Simulation summary

crystal; system; functional; remark; 0 K thermochemical threshold energy [eV]
dissociative electron capture by gaseous SiCl2(C2H4) to give SiCl(C2H4)⁻ and atomic chlorine; -; r2SCAN-D4//ωB97X-D3(BJ); not checked against measurements; 2.38
dissociative ionization of gas-phase SiH3I by electron impact to give SiH2I⁺ + H + 2e⁻; -; B2GP-PLYP-D3(BJ)//ωB97X-D3(BJ); not checked against measurements; 11.29
gas-phase ion-pair formation e⁻ + MoO2Cl2(NMe3) → MoO2Cl(NMe3)⁺ + Cl⁻ + e⁻; -; ωB97M-V//ωB97X-D3(BJ); not checked against measurements; 6.73
electron-induced heterolytic cleavage BHBr2 → BHBr⁺ + Br⁻ in the gas phase; -; PBE0-D3(BJ)//ωB97X-D3(BJ); not checked against measurements; 8.71
dissociative electron capture by gaseous AlCl2(OH) to give AlCl(OH)⁻ and atomic chlorine; -; ωB97M-V//ωB97X-D3(BJ); not checked against measurements; 3.04
gas-phase dissociative ionization e⁻ + AlH(iBu) → AlH + iBu⁺ (rearranged) + 2 e⁻; -; PBE0-D3(BJ)//ωB97X-D3(BJ); not checked against measurements; 8.33
the gas-phase ion-pair formation e⁻ + Ta(NtBu)(OH)3 → Ta(OH)3⁺ + NtBu⁻ + e⁻; -; r2SCAN-D4//ωB97X-D3(BJ); not checked against measurements; 11.74
the gas-phase ion-pair formation e⁻ + HNO3 → NO3⁻ + H⁺ + e⁻; parent molecule: nitric acid; r2SCAN-D4//ωB97X-D3(BJ); not checked against measurements; 14.03
the gas-phase dissociative electron attachment e⁻ + CFClBr → CFBr⁻ + Cl; -; B2GP-PLYP-D3(BJ)//ωB97X-D3(BJ); not checked against measurements; 1.26
dissociative ionization of gas-phase WCl4 by electron impact to give WCl3⁺ + Cl + 2e⁻; -; B2GP-PLYP-D3(BJ)//ωB97X-D3(BJ); "not checked against measurements; a ground state's spin is unsure"; 12.05
the gas-phase ion-pair formation e⁻ + MoO(Me-amd)2 → Mo(Me-amd)2⁺ + O⁻ + e⁻; Me-amd: N,N'-dimethylacetamidinato; r2SCAN-D4//ωB97X-D3(BJ); not checked against measurements; 10.90
the gas-phase dissociative electron attachment e⁻ + C6H5I → C6H4I⁻ (SMILES Ic1[c]cccc1) + H; parent molecule: iodobenzene; B2GP-PLYP-D3(BJ)//ωB97X-D3(BJ); not checked against measurements; 2.99
gas-phase dissociative electron attachment e⁻ + GeF(dmamp) → Ge(dmamp) + F⁻; dmamp: 1-dimethylamino-2-methyl-2-propoxo; r2SCAN-D4//ωB97X-D3(BJ); not checked against measurements; 2.41
electron-impact ion-pair formation from gas-phase Ir(CO)(NO) yielding Ir(CO)⁺ and NO⁻; -; B2GP-PLYP-D3(BJ)//ωB97X-D3(BJ); not checked against measurements; 11.71
the gas-phase dissociative ionization e⁻ + SnH2(SiH3) → SnH2⁺ (as loosely held pieces) + SiH3 + 2 e⁻; -; CCSD(T)//ωB97X-D3(BJ); not checked against measurements; 9.45
dissociative ionization of gas-phase HfHF by electron impact to give HfH⁺ + F + 2e⁻; -; r2SCAN-D4//ωB97X-D3(BJ); not checked against measurements; 13.69